DFT results

Al (Fm-3m), cleavage along a (111) plane doped with Cu at Al sites, Γ_Cu = 3.63 nm⁻² (1 per 4 primitive 2D cells), cell charge q = 0, cleaved between atomic planes spaced by 2.30 Å / r²SCAN+rVV10 on r²SCAN geometries (remark: not checked against measurements) / relaxed work of separation W_sep (both surfaces combined) 2.25 J m⁻²
amorphous Zn2SiO4, reaction Si-O + H2O → Si-OH + H-O of one molecule with one Si-O bond, at one 1.65 Å bond picked as typical, with the attacked Si bonded to 4 O, and the leaving O to 1 Si and 2 Zn at angles of 117° and 134° to the bond / r²SCAN on r²SCAN+rVV10 geometries (remark: the same calculation in r2SCAN+rVV10 missed its lab check on reaction energies; a learned potential made the glass; other bonds change too; the search is unsure in glasses with a metal) / product-state energy with the free molecule plus empty glass as the zero of energy (negative = more stable) 0.57 eV
parallel bilayer of CdI2-type ZnCl2 on H-MoTe2 sliding from AbA BcA to AbA CaB stacking, stacking order: bottom → top, anions: uppercase, in-plane lattices: strained to match / r²SCAN+rVV10 (remark: not checked against measurements) / lattice parameter 3.533 angstrom / biaxial strain of the H-MoTe2 layer -0.1 % / biaxial strain of the CdI2-type ZnCl2 layer 0.17 % / change in the potential step ΔV = V(vacuum above) − V(vacuum below) 21.2 mV / switchable 2D polarization (half the absolute change in out-of-plane dipole moment per unit area) 0.094 pC/m / interlayer binding energy (in AbA BcA stacking) 15.44 meV/Å²
NH2/NH-terminated a-Si3N4 after NH2 → Br exchange at 3.4 sites/nm² (rearranged structure), lateral cell area of 1.16 nm² / r²SCAN+rVV10 (remark: a rebuilt layer, which a real surface needn't reach; one patch of a glass that a learned potential made) / mean Bader charge per added bromine atom bonded to 1 Si -0.73 e / mean Br-Si bond distance for added Br coordinated to 1 Si 2.254 angstrom
EtSH adsorbed on fluorinated α-Al2O3(0001), with 15.3 bridging F per nm², non-dissociative adsorption, θ = 0.73 nm⁻² / r²SCAN+rVV10 / min. nonbonded d(H···F), H in adsorbate, F in surface 2.53 angstrom
Cu at the Ru(0001)/β-Si3N4(0001) coincidence interface, solute occupying the most compressed Ru site, one per 1.58 nm², surface cells matched 25:3, rotated by 30°, Si3N4 strained 2.6% and 2.6% / r2SCAN (remark: not checked against measurements; an idealized interface, with no sites tried inside the Si3N4) / ΔE_seg (bulk Ru substitutional reference, negative = exothermic segregation) -0.34 eV
Q³ α-cristobalite SiO2(101) surface (4.9 SiOH nm⁻²), band of the Si-O stretch of OH bonded to Si (mixed with the motion of the slab's own bonds; bend of OH bonded to Si; one mode per cell) at the reacting site before the step O-HfCl3* + H2S → O-HfCl2(SH)* + HCl (earlier: HfCl4 binds at O-H and loses Cl as HCl), lateral cell size 1.6 nm² / r²SCAN+rVV10 / bond length averaged over the stretching bonds 1.619 angstrom / Cartesian IFC between the bonded atoms in the bond direction 27.7 eV/Å² / contribution of the assigned motion to the band 47 %
clean C54 TiSi2(001) surface, C atom (in CO; bonded to O, and to 2 Si and Ti of the surface) of reacted CoCp(CO)2 (split into C5H5Co (on Si and Ti), CO (on Ti) and CO (on Si and Ti)), areal coverage of 0.64 per square nanometer / r²SCAN ΔSCF on r²SCAN+rVV10 geometries (remark: not checked against measurements; the thin slab distorts; the surface is metastable, as it has a lower form; other products may be lower) / C 1s CLS (ref. C bonded to O and Co in gaseous Co(C5H5)(CO)2, work function of the adsorbate-free surface added) -5.27 eV / initial-state part of the C 1s shift (relative to C bonded to O and Co in gaseous CoCp(CO)2, after adding the adsorbate-free surface's work function) -1.54 eV / final-state (screening) part of the C 1s shift (relative to C bonded to O and Co in gaseous CoCp(CO)2, after adding the adsorbate-free surface's work function) -3.73 eV